{"formula": "GaPdSc", "sg": "P-62m", "xc": "r²SCAN", "shear modulus [GPa]": 38.0, "Young's modulus [GPa]": 103, "Poisson ratio": 0.35, "density [g/cm³]": 7.13, "hydrostatic bulk modulus [GPa]": 114, "universal anisotropy index": 1.1}
{"formula": "ordered Ta0.125Nb0.875", "sg": "I4/mmm", "xc": "r²SCAN", "shear modulus [GPa]": 29.6, "Young's modulus [GPa]": 84.2, "Poisson ratio": 0.42, "density [g/cm³]": 9.57, "hydrostatic bulk modulus [GPa]": 178, "universal anisotropy index": 1.7}
{"formula": "SnCs2F6", "sg": "P-3m1", "xc": "r²SCAN", "shear modulus [GPa]": 12.2, "Young's modulus [GPa]": 31.5, "Poisson ratio": 0.29, "density [g/cm³]": 4.78, "hydrostatic bulk modulus [GPa]": 24.6, "universal anisotropy index": 0.38}
{"formula": "Rh8Hf", "sg": "I4/mmm", "xc": "r²SCAN", "shear modulus [GPa]": 134, "Young's modulus [GPa]": 342, "Poisson ratio": 0.28, "density [g/cm³]": 12.9, "hydrostatic bulk modulus [GPa]": 257, "universal anisotropy index": 0.45}